DFT results

EAM (force field) run on orthorhombic ZrTa7Co2Ni2 in Cmm2 finished: polycrystalline shear wave velocity = 1.947 km/s, Debye temperature ΘD from the average sound velocity = 259.5 K
SevenNet-0 (machine-learned potential) run on orthorhombic Fe2Co7Si3 in Immm finished: polycrystalline shear wave velocity = 2.542 km/s, Debye temperature ΘD from the average sound velocity = 384.6 K
GGA-PBEsol run on monoclinic Zn3SeTe2 in Cc finished: polycrystalline shear wave velocity = 2.124 km/s, Debye temperature ΘD from the average sound velocity = 238.6 K
GGA-PBEsol run on tetragonal PdPt2Al in P4/mmm finished: polycrystalline shear wave velocity = 2.423 km/s, Debye temperature ΘD from the average sound velocity = 332.4 K